CuSrCsI4 (No. 11) by r²SCAN+rVV10 => formation enthalpy -1.41 eV/atom
FeNaGe2O6 pyroxene by r²SCAN+U => formation enthalpy -1.93 eV/atom